DFT results

1. wurtzite GaN with Zn on 12.5% of the cation sites and compensating vacancies on 4.17% of the N sites, stress-free, one quasi-random Ga42Zn6N46 cell: DFT-LDA (remark: not checked against measurements) static dielectric constant perpendicular to c at fixed strain 10.03, static dielectric constant along c at fixed strain 10.98
2. wurtzite AlN with Zn on 8.33% of the cation sites and Si on 8.33% of the cation sites, stress-free, one quasi-random Al40Zn4Si4N48 cell: r2SCAN meta-GGA static dielectric constant perpendicular to c at fixed strain 8.16, static dielectric constant along c at fixed strain 9.57
3. wurtzite GaN alloyed with Gd at 25% of the cation sites, fully relaxed, single Ga₃₆Gd₁₂N₄₈ SQS: DFT-LDA (remark: not checked against measurements) static dielectric constant perpendicular to c at fixed strain 11.68, static dielectric constant along c at fixed strain 14.09
4. wurtzite AlN alloyed with Gd at 8.33% of the cation sites, (0001) film, +3% biaxial strain, one Al₄₄Gd₄N₄₈ SQS: r2SCAN meta-GGA (remark: not checked against measurements) static dielectric constant perpendicular to c at fixed strain 9.23, static dielectric constant along c at fixed strain 11.11
5. wurtzite AlN with Sc on 50% of the cation sites, with the dopants filling adjacent basal planes in turn, stress-free, Al24Sc24N48 cell: DFT (PBEsol) static dielectric constant perpendicular to c at fixed strain 11.01, static dielectric constant along c at fixed strain 12.86
6. wurtzite AlN with 8.33% Ca and 8.33% Ge on the cation sublattice, fully relaxed, single Al₄₀Ca₄Ge₄N₄₈ SQS: DFT (PBEsol) static dielectric constant perpendicular to c at fixed strain 8.97, static dielectric constant along c at fixed strain 10.61
7. wurtzite GaN with 16.7% Mg and 16.7% Zr on the cation sublattice, (0001) film, -2% biaxial strain, one Ga₃₂Mg₈Zr₈N₄₈ SQS: r2SCAN+rVV10 (remark: not checked against measurements) static dielectric constant perpendicular to c at fixed strain 10.40, static dielectric constant along c at fixed strain 12.44
8. wurtzite AlN in which Zn replaces 12.5% of the cations and 4.17% of the N sites are left vacant for charge compensation, fully relaxed, single Al₄₂Zn₆N₄₆ SQS: DFT-LDA static dielectric constant perpendicular to c at fixed strain 8.29, static dielectric constant along c at fixed strain 10.02
9. wurtzite GaN alloyed with B at 4.17% of the cation sites, (0001) film, 0% biaxial strain, one Ga₄₆B₂N₄₈ SQS: r2SCAN meta-GGA (remark: not checked against measurements) static dielectric constant perpendicular to c at fixed strain 9.74, static dielectric constant along c at fixed strain 10.73
10. wurtzite AlN with 6.25% Mg and 2.08% W on the cation sublattice, fully relaxed, single Al₄₄Mg₃WN₄₈ SQS: DFT (PBEsol) static dielectric constant perpendicular to c at fixed strain 8.66, static dielectric constant along c at fixed strain 10.66
11. Sc-doped wurtzite GaN with Sc on 33.3% of cation sites, confined to alternate (0001) planes, σ = 0, Ga₃₂Sc₁₆N₄₈ supercell: r2SCAN meta-GGA (remark: not checked against measurements) static dielectric constant perpendicular to c at fixed strain 11.02, static dielectric constant along c at fixed strain 12.29
12. w-GaN with 6.25% Si and 2.08% compensating vacancies on the cation sublattice, fully relaxed, single Ga₄₄Si₃N₄₈ SQS: r2SCAN+rVV10 (remark: not checked against measurements) static dielectric constant perpendicular to c at fixed strain 9.66, static dielectric constant along c at fixed strain 10.56
13. wurtzite GaN alloyed with B at 8.33% of the cation sites, (0001) film, -3% biaxial strain, one Ga₄₄B₄N₄₈ SQS: DFT (PBEsol) (remark: not checked against measurements) static dielectric constant perpendicular to c at fixed strain 9.44, static dielectric constant along c at fixed strain 11.25
14. wurtzite ZnO alloyed with Ca at 25% of the cation sites, fully relaxed, single Zn₃₆Ca₁₂O₄₈ SQS: DFT-LDA (remark: not checked against measurements) static dielectric constant perpendicular to c at fixed strain 8.59, static dielectric constant along c at fixed strain 10.50
15. wurtzite Al₀.₆₇Sc₀.₃₃N with 4.17% Ca on the cation sublattice and 4.17% O on the anion sublattice, fully relaxed, single Al₃₀Sc₁₆Ca₂N₄₆O₂ SQS: r2SCAN meta-GGA static dielectric constant perpendicular to c at fixed strain 9.60, static dielectric constant along c at fixed strain 14.29
16. wurtzite Al₀.₇₅Sc₀.₂₅N alloyed with Ga at 16.7% of the cation sites, (0001) film, 0% biaxial strain, one Al₂₈Sc₁₂Ga₈N₄₈ SQS: r2SCAN+rVV10 (remark: not checked against measurements) static dielectric constant perpendicular to c at fixed strain 9.34, static dielectric constant along c at fixed strain 11.99